Relaxed structures from a DFT study of gaseous ScCl3(py); name: trichloro(pyridine)scandium

They can include metastable forms and fragments. An ion may have rearranged or come apart. Learned potentials proposed many of the starting structures.

The neutral form of ScCl3(py) (5 C, 3 Cl, 5 H, 1 N and 1 Sc atoms, singlet), relaxed in ωB97X-D3(BJ):
15
pbc="F F F"
Sc -2.258 -1.499 -0.012
Cl -1.771 -3.077 -1.623
Cl -2.262 -2.152 2.191
Cl -3.792 0.134 -0.521
C -0.306 0.731 0.805
C 0.817 1.545 0.877
C 1.893 1.275 0.031
C 1.808 0.202 -0.856
C 0.648 -0.566 -0.866
N -0.383 -0.301 -0.05
H -1.177 0.898 1.446
H 0.842 2.375 1.587
H 2.792 1.896 0.064
H 2.627 -0.043 -1.535
H 0.522 -1.418 -1.538

The cation of ScCl3(py) (5 C, 3 Cl, 5 H, 1 N and 1 Sc atoms, charge +1, doublet), relaxed in ωB97X-D3(BJ):
15
pbc="F F F"
Sc -2.057 -1.562 -0.16
Cl -1.787 -3.19 -1.665
Cl -3 -1.787 2.02
Cl -4.012 -0.232 0.158
C -0.248 0.703 0.774
C 0.85 1.543 0.866
C 1.94 1.315 0.022
C 1.894 0.255 -0.887
C 0.762 -0.546 -0.922
N -0.29 -0.323 -0.104
H -1.126 0.842 1.414
H 0.85 2.362 1.589
H 2.821 1.962 0.071
H 2.726 0.047 -1.563
H 0.676 -1.389 -1.613

The anion of ScCl3(py) (5 C, 3 Cl, 5 H, 1 N and 1 Sc atoms, charge -1, doublet), relaxed in ωB97X-D3(BJ):
15
pbc="F F F"
Sc 0.514 2.164 1.302
Cl 1.945 1.611 3.09
Cl 1.462 3.671 -0.238
Cl -1.561 2.978 2.06
C 0.388 -0.859 0.792
C 0.068 -2.011 0.12
C -0.512 -1.962 -1.178
C -0.727 -0.664 -1.722
C -0.387 0.458 -1.012
N 0.169 0.414 0.266
H 0.84 -0.883 1.787
H 0.273 -2.97 0.606
H -0.774 -2.868 -1.728
H -1.162 -0.539 -2.719
H -0.536 1.46 -1.426

The neutral form of ScCl2(py) (5 C, 2 Cl, 5 H, 1 N and 1 Sc atoms, doublet), relaxed in ωB97X-D3(BJ):
14
pbc="F F F"
Sc -0.099 -2.373 1.727
Cl -1.35 -1.68 3.603
Cl 1.121 -4.024 0.565
C 0.645 -0.583 -0.771
C 0.708 0.517 -1.619
C 0.063 1.694 -1.237
C -0.622 1.73 -0.022
C -0.636 0.587 0.77
N -0.015 -0.544 0.398
H 1.132 -1.532 -1.015
H 1.255 0.447 -2.561
H 0.093 2.576 -1.883
H -1.141 2.63 0.313
H -1.155 0.555 1.733

The cation of ScCl2(py) (5 C, 2 Cl, 5 H, 1 N and 1 Sc atoms, charge +1, singlet), relaxed in ωB97X-D3(BJ):
14
pbc="F F F"
Sc -0.242 -2.289 1.621
Cl -1.142 -1.87 3.623
Cl 1.069 -3.98 0.98
C 0.607 -0.602 -0.8
C 0.731 0.5 -1.632
C 0.113 1.697 -1.257
C -0.605 1.754 -0.059
C -0.684 0.613 0.725
N -0.091 -0.545 0.357
H 1.075 -1.56 -1.046
H 1.302 0.419 -2.558
H 0.193 2.582 -1.895
H -1.097 2.672 0.267
H -1.229 0.608 1.674

The anion of ScCl2(py) (5 C, 2 Cl, 5 H, 1 N and 1 Sc atoms, charge -1, triplet), relaxed in ωB97X-D3(BJ):
14
pbc="F F F"
Sc -0.087 -2.265 1.66
Cl -1.406 -2.04 3.651
Cl 1.165 -4.166 0.901
C 0.633 -0.56 -0.826
C 0.689 0.529 -1.656
C 0.066 1.759 -1.289
C -0.602 1.768 -0.028
C -0.627 0.647 0.76
N -0.018 -0.557 0.407
H 1.11 -1.507 -1.1
H 1.223 0.435 -2.607
H 0.099 2.64 -1.933
H -1.106 2.671 0.332
H -1.139 0.646 1.728
